DFT results

| Compound | Symmetry | Case | Functional | Remark | Total magnetic moment per atom [μ_B/atom] | experimental value |
|---|---|---|---|---|---|---|
| tetragonal Mn2GdSi2 | I4/mmm, #139 | biaxially strained by -0.8% in the (001) plane | PBEsol | - | 2.06 | unstrained Mn2GdSi2 (ThCr2Si2 type, I4/mmm): saturation moment per atom = 0.874 μB (powder, 4.2 K, at 20 kOe, Faraday method) |
| Nd2MnIr4As3 | P-4m2 | - | r2SCAN | - | 1.04 | - |
| tetragonal InPu2Ge | P4/mmm, #123 | - | WC | not the ground state | 0.00 | - |
| tetragonal Ni3Pt2Fe3Mn2 | P4/mmm, #123 | - | AM05 | doubtful | 0.46 | - |
| Mn6Te5S | R3 | +1.6% uniaxial strain along [11-20], other dimensions held | PBEsol | - | 0.00 | - |
| monoclinic BiMn2Na3O6 | C2/m, #12 | under an applied pressure of 10 GPa | HSE06 | - | 0.00 | - |
| orthorhombic V2MgO5 | Cmcm, #63 | under an applied pressure of 9 GPa | r2SCAN | - | 0.25 | - |
| tetragonal MnCuRbTe2 | I-4m2, #119 | +1.2% [001] uniaxial strain | SCAN+rVV10 | - | 1.00 | - |
| rhombohedral AgCo7Ta4 | R-3m, #166 | -2% [1-100] uniaxial strain | HSEsol | - | 1.32 | - |
| tetragonal CrLi3O8 | I-42m, #121 | - | vdW-DF2 | - | 0.08 | - |
| monoclinic CrZrMg2N4 | P2/m, #10 | - | rVV10 | - | 0.25 | - |
| PtCo4Ni3 | Pmm2 | - | HSE06 | doubtful: the cells may be in different spin or electronic states, so their differences needn't come from the stated change | 1.33 | - |
| tetragonal FeCa2O3Cl | P4/nmm, #129 | - | SCAN | - | 0.68 | - |
| cubic PdPtFe4 | F-43m, #216 | - | BEEF-vdW | - | 1.70 | - |
| tetragonal Ni2CoTi | P4/mmm, #123 | - | WC | - | 0.18 | - |
| CoPt | P-3m1 | +1% biaxial strain in the (0001) plane | LAK | - | 1.18 | unstrained CoPt (CuAu type, P4/mmm): saturation moment per atom = 1 μB (0 K, ordered state) |